Simulation summary

## AlC2P (I-42d), temperature: 300, grain: 20
Boltzmann equation in r2SCAN results
BTE-calculated mean phonon thermal conductivity κph at 300 K using the r²SCAN functional: 233.31 W m⁻¹ K⁻¹
lowest principal lattice thermal conductivity at 300 K from the phonon Boltzmann equation with r2SCAN force constants: 220.16 W m⁻¹ K⁻¹
lattice thermal conductivity anisotropy ratio κ_max/κ_min at 300 K (BTE, r2SCAN): 1.09
mean phonon Γ/ω at 300 K (r2SCAN BTE): 0.20 %
ratio of coherence conductivity κc to total lattice thermal conductivity κL at 300 K (BTE with the r2SCAN functional): 0.00 %
mean phonon thermal conductivity κph at 300 K and 20 nm grain size calculated with the r2SCAN functional: 22.8 W m⁻¹ K⁻¹

## orthorhombic Si₁₆BC₁₄N (#25), carriers: holes
HSE06 with spin-orbit coupling where it matters, at 300 K results
hole density-of-states effective mass (HSE06): 2.30 m_e

## ZrNb5 (P-3m1), (10-12) surface
r2SCAN+rVV10 results
WF: 4.54 eV

## alpha-TeO₂ (#92)
DFT-HSE06 results
lattice contribution to the a-axis thermal conductivity at 300 K (HSE06 + BTE): 3.11 W m⁻¹ K⁻¹
lattice contribution to the thermal conductivity along b at 300 K (Boltzmann transport, HSE06 hybrid functional): 3.11 W m⁻¹ K⁻¹
component of the lattice thermal conductivity tensor along c at 300 K (DFT-HSE06, BTE): 3.26 W m⁻¹ K⁻¹
phonon mean free path at 50% cumulative lattice thermal conductivity at 300 K (BTE, HSE06): 19.4 nm
orientation-averaged phonon thermal conductivity at 300 K excluding phonon-isotope scattering (BTE with the HSE06 hybrid functional): 3.17 W m⁻¹ K⁻¹
Γ_4ph/Γ_total of heat-carrying modes (300 K, BTE, HSE06): 8.0 %
expt.: thermal conductivity = 3 W/(m K) (paratellurite, in the basal plane), thermal conductivity = 3 W/(m K) (paratellurite, single crystal)